DFT results

* LaRh2As2 (C2/m): DFT (r2SCAN) n(As 4s) per atom summed over filled states 1.6, occupied As 4s band center relative to the Fermi level -11.88 eV, n(As 4p) per atom summed over filled states 3.4, occupied As 4p band center relative to the Fermi level -4.27 eV
* ordered PtGa0.75Al0.25 (R3): DFT (r2SCAN) n(Al 3p) per atom summed over filled states 2.1, occupied Al 3p band center relative to the Fermi level -4.75 eV
* manganese(II) fluorosulfate (P-3): r²SCAN+U+rVV10 n(Mn 3d) per atom summed over filled states 5.1, normalized first moment of the occupied Mn 3d projected density of states about the VBM -1.68 eV, n(S 3p) per atom summed over filled states 1.3, normalized first moment of the occupied S 3p projected density of states about the VBM -7.34 eV, n(O 2p) per atom summed over filled states 4.9, normalized first moment of the occupied O 2p projected density of states about the VBM -4.03 eV
* BaPbI4 (C2/m): r²SCAN+rVV10 n(Ba 5p) per atom summed over filled states 6.0, normalized first moment of the occupied Ba 5p projected density of states about the VBM -12.16 eV, n(Pb 6s) per atom summed over filled states 2.0, normalized first moment of the occupied Pb 6s projected density of states about the VBM -6.69 eV, n(Pb 6p) per atom summed over filled states 1.6, n(I 5p) per atom summed over filled states 5.5